Simulation summary

| crystal | space group | case | functional | remark | surface energy [J m-2] |
|---|---|---|---|---|---|
| CaMg2S3 | Immm, no. 71 | (010) slab, 10.8-Å-thick slab | LDA | doubtful: it includes the strain energy of another functional's geometry | 0.5 |
| MgMnZn6 | Amm2, no. 38 | (010) slab, 4.1-Å-thick slab | HSE06 | doubtful: it includes the strain energy of another functional's geometry | 1.1 |
| NdPtIn | P-62m, no. 189 | (10-10) slab, 6.5-Å-thick slab | PBEsol | - | 1.2 |
| Ti7Rh | Immm, no. 71 | (100) slab, 6.1-Å-thick slab | vdW-DF3-opt2 | doubtful: it includes the strain energy of another functional's geometry | 2.2 |
| Ag2HgGeSe4 | I-42m, no. 121 | (100) slab, 14.7-Å-thick slab | SevenNet-0 (machine-learned potential) | - | 0.3 |
| IrCo4 | I4/mmm | (101) surface, 7.6 Å film | r2SCAN | doubtful: it includes the strain energy of another functional's geometry | 2.5 |
| Ba2HgO2Br2 | C2/m, no. 12 | (010) slab, 8.5-Å-thick slab | PBEsol | - | 0.4 |
| Cs2UO4 | I4/mmm, no. 139 | (100) slab, 10.9-Å-thick slab | MACE-MPA-0 (machine-learned potential) | - | 0.5 |
| Fe2Mo | P63/mmc, no. 194 | (10-10) slab, 4.0-Å-thick slab | PBEsol | - | 3.4 |
| SrIn5 | P6/mmm, no. 191 | (10-10) slab, 4.5-Å-thick slab | PBEsol | - | 0.6 |
| H2InPO5 | P-1, no. 2 | (100) slab, 10.4-Å-thick slab | PET-MAD-S 1.6 (machine-learned potential) | - | 1.0 |
| KMnCl3 | P21/m, no. 11 | (001) slab, 8.0-Å-thick slab | HISS | not the ground state; doubtful: it includes the strain energy of another functional's geometry | 0.1 |
| Hf3IrAu2Al3 | P-62m | (10-10) surface, 5.8 Å film | r2SCAN | - | 2.1 |
| LaBrI2 | P21/m | (001) surface, 15.0 Å film | PBEsol | - | 0.1 |
| RbO3 | P21/c, no. 14 | (001) slab, 3.7-Å-thick slab | PBEsol | - | 0.1 |
| Ta5Fe | P4/mmm, no. 123 | (110) slab, 9.0-Å-thick slab | SevenNet-l3i5 (machine-learned potential) | - | 1.8 |